Simulation summary

Task: estimate the DFT-r2SCAN result for orthorhombic TiCoPt [Cmcm, #63].
Answer: Fermi-level DOS including spin-orbit effects 0.54 per eV per atom and spin-orbit-corrected cohesive energy E_coh 5.41 eV atom⁻¹

Task: estimate the DFT-r2SCAN result for TlPdInF6 [C2].
Answer: m_e* at 2° from [101] 7.9 m0, electron effective mass along [101̄] 44 m0 and conduction-band effective mass along b 47 m0